First-principles data

amorphous Al-La-Hf-O (cation ratio Al:La:Hf = 46:36:18) by r2SCAN+rVV10 (remark: a learned potential made the glass) => density (d) 5.622 g/cm3, elastic modulus (E) 108 GPa, average coordination number of the cations 5.62, average distance between bonded atoms 2.169 Å, energy of formation -3.54 eV/atom
amorphous Mg/Sr-doped Al2O3 (14 cation % Mg and 6 cation % Sr) by r2SCAN+rVV10 (remark: a learned potential made the glass) => density (d) 3.199 g/cm3, elastic modulus (E) 137 GPa, average coordination number of the cations 4.66, average distance between bonded atoms 1.909 Å, energy of formation -3.20 eV/atom
amorphous Si15.2Al11.7Mg7.4Ta4.7O48.8N12.2 by a learned potential => mass per unit volume 3.564 g/cm3, number density 78.83 atoms/nm³, average coordination number of the cations 4.386
cobalt-iron-tungsten-boron glass (41 at.% Co, 28 at.% Fe, 11 at.% W and 20 at.% B) by r²SCAN (remark: a learned potential made the glass) => density (d) 9.756 g/cm3, mean coordination 12.2, average distance between bonded atoms 2.467 Å, energy of formation 0.0710 eV/atom
amorphous Ti-La-Te-O (cation ratio Ti:La:Te = 55:26:19) by r2SCAN+rVV10 (remark: a learned potential made the glass) => density (d) 5.035 g/cm3, elastic modulus (E) 89.6 GPa, average coordination number of the cations 5.85, average distance between bonded atoms 2.150 Å, energy of formation -3.04 eV/atom
amorphous germanium-tellurium-selenium-sulfur (16 at.% Ge, 38 at.% Te, 28 at.% Se and 18 at.% S) by r2SCAN+rVV10 (remark: a learned potential made the glass) => density (d) 4.541 g/cm3, elastic modulus (E) 16.7 GPa, mean coordination 2.40, average distance between bonded atoms 2.485 Å, energy of formation -0.0613 eV/atom
amorphous Hf82Sc18 oxide by r2SCAN+rVV10 (remark: a learned potential made the glass) => density (d) 8.464 g/cm3, elastic modulus (E) 133 GPa, average coordination number of the cations 6.29, average distance between bonded atoms 2.099 Å, energy of formation -3.74 eV/atom
amorphous Si22.4Ta12.6O42.9N22.1 by a learned potential => mass per unit volume 4.579 g/cm3, number density 70.72 atoms/nm³, average coordination number of the cations 4.399
amorphous Al-Si-Ti-Hf-O (cation ratio Al:Si:Ti:Hf = 52:27:11:10) by r2SCAN+rVV10 (remark: a learned potential made the glass) => density (d) 3.568 g/cm3, elastic modulus (E) 114 GPa, average coordination number of the cations 4.60, average distance between bonded atoms 1.812 Å, energy of formation -3.17 eV/atom
cobalt-boron-phosphorus glass (70 at.% Co, 12 at.% B and 18 at.% P) by r²SCAN (remark: a learned potential made the glass) => density (d) 7.812 g/cm3, mean coordination 11.5, average distance between bonded atoms 2.407 Å, energy of formation -0.116 eV/atom
amorphous Hf23.4La12.7Sr3.6O42.2N18.1 by r2SCAN+rVV10 (remark: a learned potential made the glass) => density (d) 7.868 g/cm3, elastic modulus (E) 108 GPa, average coordination number of the cations 6.00, average distance between bonded atoms 2.295 Å, energy of formation -3.04 eV/atom
amorphous In46Ga27Zn27 oxide by r2SCAN+rVV10 (remark: a learned potential made the glass) => density (d) 6.186 g/cm3, elastic modulus (E) 110 GPa, average coordination number of the cations 4.97, average distance between bonded atoms 2.056 Å, energy of formation -1.79 eV/atom
amorphous Ta-doped HfO2 (10 cation % Ta) by r2SCAN+rVV10 (remark: a learned potential made the glass) => density (d) 9.316 g/cm3, elastic modulus (E) 151 GPa, average coordination number of the cations 6.40, average distance between bonded atoms 2.097 Å, energy of formation -3.65 eV/atom
amorphous phosphorus-selenium (11 at.% P and 89 at.% Se) by r2SCAN+rVV10 (remark: a learned potential made the glass) => density (d) 4.030 g/cm3, elastic modulus (E) 12.7 GPa, mean coordination 2.12, average distance between bonded atoms 2.333 Å, energy of formation 0.0679 eV/atom
amorphous Al-Zr-B-O (cation ratio Al:Zr:B = 58:23:19) by r2SCAN+rVV10 (remark: a learned potential made the glass) => density (d) 3.769 g/cm3, elastic modulus (E) 146 GPa, average coordination number of the cations 4.91, average distance between bonded atoms 1.871 Å, energy of formation -3.19 eV/atom
amorphous (Si0.42Hf0.32Ge0.26)O2 by r2SCAN+rVV10 (remark: a learned potential made the glass) => density (d) 4.628 g/cm3, elastic modulus (E) 66.9 GPa, average coordination number of the cations 4.55, average distance between bonded atoms 1.826 Å, energy of formation -2.83 eV/atom
amorphous Ca54Ti21Zr18Ni7 by r²SCAN (remark: a learned potential made the glass) => density (d) 2.770 g/cm3, mean coordination 12.0, average distance between bonded atoms 3.471 Å, energy of formation 0.157 eV/atom
amorphous Hf-Sr-Si-O (cation ratio Hf:Sr:Si = 69:16:15) by r2SCAN+rVV10 (remark: a learned potential made the glass) => density (d) 7.539 g/cm3, elastic modulus (E) 113 GPa, average coordination number of the cations 6.09, average distance between bonded atoms 2.154 Å, energy of formation -3.57 eV/atom
amorphous Si-Zn-O (cation ratio Si:Zn = 71:29) by r2SCAN+rVV10 (remark: a learned potential made the glass) => density (d) 2.865 g/cm3, elastic modulus (E) 63.6 GPa, average coordination number of the cations 3.96, average distance between bonded atoms 1.721 Å, energy of formation -2.63 eV/atom
amorphous Ni62B31P7 by r²SCAN (remark: a learned potential made the glass) => density (d) 7.506 g/cm3, mean coordination 11.2, average distance between bonded atoms 2.319 Å, energy of formation -0.209 eV/atom
amorphous La56Hf44 oxynitride with 13% N by r2SCAN+rVV10 (remark: a learned potential made the glass) => density (d) 7.536 g/cm3, elastic modulus (E) 97.2 GPa, average coordination number of the cations 6.29, average distance between bonded atoms 2.334 Å, energy of formation -3.45 eV/atom
amorphous Ga-Zn-O (cation ratio Ga:Zn = 50:50) by r2SCAN+rVV10 (remark: a learned potential made the glass) => density (d) 5.316 g/cm3, elastic modulus (E) 100 GPa, average coordination number of the cations 4.36, average distance between bonded atoms 1.933 Å, energy of formation -1.80 eV/atom
amorphous germanium-arsenic-antimony-sulfur (10 at.% Ge, 11 at.% As, 17 at.% Sb and 62 at.% S) by r2SCAN+rVV10 (remark: a learned potential made the glass) => density (d) 3.367 g/cm3, elastic modulus (E) 16.2 GPa, mean coordination 2.50, average distance between bonded atoms 2.353 Å, energy of formation -0.201 eV/atom
amorphous Si91La9 oxide by r2SCAN+rVV10 (remark: a learned potential made the glass) => density (d) 2.672 g/cm3, elastic modulus (E) 69.0 GPa, average coordination number of the cations 4.15, average distance between bonded atoms 1.725 Å, energy of formation -3.02 eV/atom